According to r2SCAN meta-GGA, CuHfKS3 (space group #63) (300 K) has a cubic forces at classical thermal displacements percent of harmonic of 22, a four phonon percent of heat carrying phonons scattering of 18 and a tunnelling percent of conductivity of 6.